BrI₅MnNa₂ in I4mm, No. 107 by PBEsol+DMFT → long-time d-shell moment in the paramagnet (maximum over sites) 3.729 Bohr magnetons, maximum equal-time d-shell moment 3.900 Bohr magnetons
Co₃Ni in Pm3̄m, No. 221 by PBEsol+DMFT → long-time d-shell moment in the paramagnet (maximum over sites) 0.936 Bohr magnetons, maximum equal-time d-shell moment 1.658 Bohr magnetons, quasiparticle mass enhancement 1/Z 2.562
Mn3Co4Si in I4/mmm by PBEsol+DMFT → long-time d-shell moment in the paramagnet (maximum over sites) 3.346 Bohr magnetons, maximum equal-time d-shell moment 3.548 Bohr magnetons
GaNbZr in I4/mmm, No. 139 by PBEsol+DMFT → long-time d-shell moment in the paramagnet (maximum over sites) 0.085 Bohr magnetons, maximum equal-time d-shell moment 1.736 Bohr magnetons, quasiparticle mass enhancement 1/Z 1.054
1T-niobium ditelluride, uniaxially strained by +0.75% along [112̄0] by PBEsol+DMFT → long-time d-shell moment in the paramagnet (maximum over sites) 0.220 Bohr magnetons, maximum equal-time d-shell moment 1.773 Bohr magnetons, quasiparticle mass enhancement 1/Z 1.155
titanium arsenide (TiAs) in P6₃/mmc, No. 194, uniaxially strained by +3% along [112̄0] by PBEsol+DMFT → long-time d-shell moment in the paramagnet (maximum over sites) 0.120 Bohr magnetons, maximum equal-time d-shell moment 1.617 Bohr magnetons, quasiparticle mass enhancement 1/Z 1.206
cubic perovskite BaMoO3 in Pm-3m, -2% uniaxial strain along [111] by PBEsol+DMFT → long-time d-shell moment in the paramagnet (maximum over sites) 0.554 Bohr magnetons, maximum equal-time d-shell moment 1.795 Bohr magnetons, quasiparticle mass enhancement 1/Z 1.580
Co₂CuTa₃ in P3̄m1, No. 164 by PBEsol+DMFT → long-time d-shell moment in the paramagnet (maximum over sites) 0.153 Bohr magnetons, maximum equal-time d-shell moment 1.458 Bohr magnetons, quasiparticle mass enhancement 1/Z 1.174
PtNiSe4 in C2/m by PBEsol+DMFT → long-time d-shell moment in the paramagnet (maximum over sites) 0.089 Bohr magnetons, maximum equal-time d-shell moment 0.985 Bohr magnetons, quasiparticle mass enhancement 1/Z 1.093
Fe₂MnNZn in P4/mmm, No. 123, -1% equibiaxial strain in (110) by PBEsol+DMFT → long-time d-shell moment in the paramagnet (maximum over sites) 2.890 Bohr magnetons, maximum equal-time d-shell moment 3.210 Bohr magnetons
Rh₃SbZn₂ in P3̄m1, No. 164, uniaxially strained by +1% along [112̄0] by PBEsol+DMFT → long-time d-shell moment in the paramagnet (maximum over sites) 0.070 Bohr magnetons, maximum equal-time d-shell moment 1.093 Bohr magnetons, quasiparticle mass enhancement 1/Z 1.105
MoRu in Pmmn, No. 59 by PBEsol+DMFT → long-time d-shell moment in the paramagnet (maximum over sites) 0.098 Bohr magnetons, maximum equal-time d-shell moment 1.772 Bohr magnetons, quasiparticle mass enhancement 1/Z 1.149
AgBCo in P4/nmm, No. 129 by PBEsol+DMFT → long-time d-shell moment in the paramagnet (maximum over sites) 0.099 Bohr magnetons, maximum equal-time d-shell moment 1.394 Bohr magnetons, quasiparticle mass enhancement 1/Z 1.243
Sb₄V in C2/c, No. 15 by PBEsol+DMFT → long-time d-shell moment in the paramagnet (maximum over sites) 1.394 Bohr magnetons, maximum equal-time d-shell moment 2.352 Bohr magnetons, quasiparticle mass enhancement 1/Z 2.646
ZrTi2TaN4 in P2/m by PBEsol+DMFT → long-time d-shell moment in the paramagnet (maximum over sites) 0.122 Bohr magnetons, maximum equal-time d-shell moment 1.445 Bohr magnetons, quasiparticle mass enhancement 1/Z 1.118
ordered TaW₀.₅Mo₀.₅C₂ in Pmm2, No. 25 by PBEsol+DMFT → long-time d-shell moment in the paramagnet (maximum over sites) 0.079 Bohr magnetons, maximum equal-time d-shell moment 1.713 Bohr magnetons, quasiparticle mass enhancement 1/Z 1.015